Within vdW-DF-cx, CaCd₂Sb₂ (P3̄m1, trigonal) (at 8 GPa) is found to have a calculated smallest direct gap of 0.695 eV. Within DD-RSH-CAM, Mg₂O₇Si₂Sr (Imm2, orthorhombic) is found to have a calculated smallest direct gap of 8.363 eV.